{"compound": "a-Al2O3 (7.2 OH/nm²)", "system": "reaction O-H* + MoO2Cl2 → O-MoO2Cl* + HCl at a full inhibitor layer of butyl(dimethylamino)dimethylsilane (bound by SiMe2(nBu)(NMe2) + H* → SiC6H15* + C2H7N; 2.7 per nm²), lateral cell area: 1.11 nm²", "method": "HSE06-D3(BJ)//r2SCAN+rVV10", "remark": "not checked against measurements; one patch of a glass that a learned potential made; the slab has a lower form", "transition-state level, with the zero of energy at the separated reactants [eV]": 1.23, "reaction barrier from the adsorbed state [eV]": 1.78, "reaction energy to the adsorbed products, relative to the separated reactants [eV]": 0.93, "ΔE, separated reactants → separated products [eV]": 0.52}
{"compound": "OH-covered wurtzite CoO(0001) (5.7 bridging OH/nm²) as a model for the native oxide on Co", "system": "reaction [C2H3O2]* + MoCl5 → Cl* + [C2H3O2]MoCl4* at a full inhibitor layer of acetic acid (bound by AcOH + OH* → C2H3O2* + H2O; 5.7 per nm²), less one molecule per cell,, lateral cell area: 1.40 nm²", "method": "optB88-vdW//r2SCAN+rVV10", "remark": "not checked against measurements; from a constrained structure, not a true saddle; its electronic state is in doubt; this method nearly closes the oxide's gap", "transition-state level, with the zero of energy at the separated reactants [eV]": -0.67, "reaction barrier from the adsorbed state [eV]": 0.84}
{"compound": "non-crystalline Al3O3N", "system": "reaction Al-N + H2O → Al-OH + H-N of one molecule with one Al-N bond, for a single site chosen for its low-energy transition state, bond length 1.87 Å, the Al under attack bound to 2 O and 2 N and the departing N to 4 Al, Al–N–Al angles to the bond 82°, 110° and 156°", "method": "rev-vdW-DF2 on r2SCAN+rVV10 geometries", "remark": "barely checked against measurements; a learned potential made the glass; probably about 0.2 eV too low, to judge by coupled cluster on molecules; the search is unsure in glasses with a metal", "TS energy (relative to the isolated molecule and bare glass) [eV]": 0.45}
{"compound": "a-SiO2 (4.1 OH/nm²)", "system": "reaction [C2H3O2]* + HfCp(NMe2)3 → NMe2* + [C2H3O2]Hf(C5H5)(NMe2)2 (HfCp(NMe2)3 = (cyclopentadienyl)tris(dimethylamido)hafnium) at a full inhibitor layer of acetic acid (bound by AcOH + OH* → C2H3O2* + H2O; 3.4 per nm²), lateral cell area: 1.45 nm²", "method": "HSE06-D3(BJ)//r2SCAN+rVV10", "remark": "not checked against measurements; an unconfirmed saddle; one patch of a glass that a learned potential made; the slab has a lower form", "transition-state level, with the zero of energy at the separated reactants [eV]": 0.28, "reaction barrier from the adsorbed state [eV]": 1.10}
{"compound": "a-HfO2 (6.7 OH/nm²)", "system": "reaction O-[C3H9Si]* + Hf(NEtMe)4 → O-Hf(NEtMe)3* + [C3H9Si]NEtMe (Hf(NEtMe)4 = tetrakis(ethylmethylamido)hafnium) at a full inhibitor layer of (dimethylamino)trimethylsilane (bound by SiMe3(NMe2) + H* → SiC3H9* + C2H7N; 2.5 per nm²), lateral cell area: 1.19 nm²", "method": "r2SCAN+rVV10", "remark": "not checked against measurements; one patch of a glass that a learned potential made", "transition-state level, with the zero of energy at the separated reactants [eV]": 2.22, "reaction barrier from the adsorbed state [eV]": 3.19, "reaction energy to the adsorbed products, relative to the separated reactants [eV]": 0.16, "ΔE, separated reactants → separated products [eV]": -0.58}
{"compound": "hydrogenated amorphous silicon carbide (SiC:H) with 42% H (modelled as Si40C44H60)", "system": "reaction Si-Si + HCl → Si-Cl + H-Si of one molecule with one Si-Si bond, at one 2.39 Å bond picked as typical, with the attacked Si bonded to 1 H, 2 C and 1 Si, and the leaving Si to 2 C and 2 Si at angles of 95°, 115° and 130° to the bond", "method": "r2SCAN on r2SCAN+rVV10 geometries", "remark": "barely checked against measurements; the glass is a bond-switching model; probably about 0.2 eV too low, to judge by coupled cluster on molecules; the highest of 2 saddles", "TS energy (relative to the isolated molecule and bare glass) [eV]": 2.62, "activation energy relative to the molecule's lowest-energy state next to the bond [eV]": 1.93}
{"compound": "hydroxylated monoclinic ZrO2(-111) with 4.5 bridging OH nm⁻²", "system": "reaction O-H* + HfCp(NMe2)3 → O-Hf(NMe2)3* + CpH (HfCp(NMe2)3 = (cyclopentadienyl)tris(dimethylamido)hafnium), lateral cell area: 1.33 nm²", "method": "HSE06-D3(BJ)//r2SCAN+rVV10", "remark": "r2SCAN+rVV10 missed its lab check on barriers; other bonds change too", "transition-state level, with the zero of energy at the separated reactants [eV]": -0.98}
{"compound": "Si32P4O74 supercell representing PSG with Si/P = 8", "system": "reaction P-O + NH3 → P-NH2 + H-O of one molecule with one P-O bond, at one 1.58 Å bond selected for low product energy, attacked P coordinated by 4 O, leaving O by 1 P and 1 Si, P–O–Si angle 147°", "method": "r2SCAN+rVV10", "remark": "barely checked against measurements; the glass is a bond-switching model; probably about 0.2 eV too low, to judge by coupled cluster on molecules; the highest of 2 saddles; the H passes by way of another atom; a higher saddle may lie on the way", "TS energy (relative to the isolated molecule and bare glass) [eV]": 1.09}
{"compound": "native copper oxide modeled as Cu2O(100) with 5.6 bridging OH nm⁻²", "system": "reaction O-H* + Hf(NMe2)4 → O-Hf(NMe2)3* + HNMe2 (Hf(NMe2)4 = tetrakis(dimethylamido)hafnium) at a full inhibitor layer of acetylacetone (enol) (bound by Hacac + OH* → C5H7O2* + H2O; 2.8 per nm²), lateral cell area: 1.43 nm²", "method": "optB88-vdW//r2SCAN+rVV10", "remark": "not checked against measurements", "transition-state level, with the zero of energy at the separated reactants [eV]": 1.63, "reaction barrier from the adsorbed state [eV]": 2.43, "reaction energy to the adsorbed products, relative to the separated reactants [eV]": 0.84, "ΔE, separated reactants → separated products [eV]": 0.79}
{"compound": "amorphous carbon-doped silicon oxide (SiCOH) with a methyl/Si molar ratio of unity (represented by Si22C22O33H66)", "system": "reaction Si-O + H2 → Si-H + H-O of one molecule with one Si-O bond, single typical site: bond length 1.64 Å, Si under attack with 2 O and 2 C neighbors, departing O with 2 Si neighbors and a bond angle of 149°", "method": "rev-vdW-DF2 on r2SCAN+rVV10 geometries", "remark": "barely checked against measurements; the glass is a bond-switching model; probably about 0.2 eV too low, to judge by coupled cluster on molecules", "TS energy (relative to the isolated molecule and bare glass) [eV]": 2.63, "activation energy relative to the molecule's lowest-energy state next to the bond [eV]": 2.58}
{"compound": "clean Cu(111) surface", "system": "reaction Ru(dmbd)(CO)3 → Ru(dmbd)(CO)2* + CO* (Ru(dmbd)(CO)3 = tricarbonyl(2,3-dimethylbutadiene)ruthenium) at a full inhibitor layer of acetic acid (bound by AcOH → C2H3O2* + ½ H2; 6.7 per nm²), lateral cell area: 1.48 nm²", "method": "optB88-vdW//r2SCAN+rVV10", "remark": "not checked against measurements; a higher saddle may lie on the way; a surface atom is drawn up, over an unknown barrier; from a constrained structure, not a true saddle", "transition-state level, with the zero of energy at the separated reactants [eV]": 1.38, "reaction barrier from the adsorbed state [eV]": 1.95}
{"compound": "amorphous SiO2 with one OH group to six Si (modelled as Si36O75H6)", "system": "reaction Si-OH + H2O → Si-OH + H2O of one molecule with one Si-OH bond, at one 1.62 Å bond picked for a low transition state, with the attacked Si bonded to 4 O, and the leaving O to 1 H and 1 Si at an angle of 114° to the bond", "method": "r2SCAN on r2SCAN+rVV10 geometries", "remark": "barely checked against measurements; the glass is a bond-switching model; probably about 0.2 eV too low, to judge by coupled cluster on molecules; the highest of 2 saddles", "TS energy (relative to the isolated molecule and bare glass) [eV]": 0.82, "activation energy relative to the molecule's lowest-energy state next to the bond [eV]": 1.48}